{"formula": "Mg3MnN6Ta2", "sg": "C2/m", "xc": "r²SCAN", "states at the Fermi level [per eV per atom]": 0.098}
{"formula": "Ag2Zn5Ga4", "sg": "C2/m", "xc": "r²SCAN", "states at the Fermi level [per eV per atom]": 0.30}
{"formula": "La8CoPd2", "sg": "C2/m", "xc": "r²SCAN", "states at the Fermi level [per eV per atom]": 0.85}
{"formula": "NaCl-type SeTb", "xc": "r²SCAN", "states at the Fermi level [per eV per atom]": 0.47}
{"formula": "Al3FeSi2", "sg": "Pbcn", "xc": "r²SCAN", "states at the Fermi level [per eV per atom]": 0.29}
{"formula": "BaSr2Pt", "sg": "Cmcm", "xc": "r2SCAN+rVV10", "states at the Fermi level [per eV per atom]": 0.52}
{"formula": "ordered Ta2.2Nb0.8B4", "sg": "Immm", "xc": "r²SCAN", "states at the Fermi level [per eV per atom]": 0.25}
{"formula": "In3Sn2Sr2", "sg": "C2/m", "xc": "r²SCAN", "states at the Fermi level [per eV per atom]": 0.48}
{"formula": "Au2Ca2InMg3", "sg": "Cm", "xc": "r²SCAN", "states at the Fermi level [per eV per atom]": 0.46}
{"formula": "MoRuZn", "sg": "I4mm", "xc": "r²SCAN", "states at the Fermi level [per eV per atom]": 0.47}
{"formula": "ordered YAs0.5P0.5", "sg": "R-3m", "xc": "r²SCAN", "states at the Fermi level [per eV per atom]": 0.077}
{"formula": "Al2CoFe", "sg": "P4/mmm", "xc": "r²SCAN", "states at the Fermi level [per eV per atom]": 0.44}